First-principles data

At the rev-vdW-DF2 level, the reaction of adsorbed Ta(CH₃) with adsorbed H to give adsorbed Ta and adsorbed CH₄ on the Al-terminated (110) surface of Al₃Ta (remark: the saddle is only one stage's, and another may be higher; DFT didn't follow the whole path) shows a Ta-C separation at the saddle point for the dissociating bond of 2.21 angstrom, a forming C-H bond distance at the TS of 1.45 angstrom, an imaginary frequency of the transition state (magnitude, rigid slab) of 991 cm^-1, a net charge on the adsorbate at the saddle point (Bader partitioning) of -1.01 e and a zero-point energy contribution to the forward activation barrier of 0.02 eV.
According to rev-vdW-DF2, the reaction TaCp(CO)* → Ta(CO)* + (Cp)* on Si-terminated TaSi2(10-12) (remark: the barrier may be too low, as DFT didn't follow the whole path; a much lower path may exist; DFT didn't follow the whole path) has a Ta-C separation at the saddle point for the dissociating bond of 4.12 angstrom, an imaginary frequency of the transition state (magnitude, rigid slab) of 32 cm^-1, a net charge on the adsorbate at the saddle point (Bader partitioning) of -1.26 e and a zero-point energy contribution to the forward activation barrier of -0.08 eV.
According to rev-vdW-DF2, the formation of Ta(CH₃)(NH)Cl₂* and CH₄* from Ta(CH₃)₂(NH)Cl₂* and H* on the nitrogen-terminated (101̄1) facet of ε-TaN (remark: a lower path, on which other bonds change too, may exist; a reactant or product has no intact minimum) has a Ta-C separation at the saddle point for the dissociating bond of 2.35 angstrom, a forming C-H bond distance at the TS of 1.49 angstrom, an imaginary frequency of the transition state (magnitude, rigid slab) of 930 cm^-1 and a net charge on the adsorbate at the saddle point (Bader partitioning) of -0.77 e.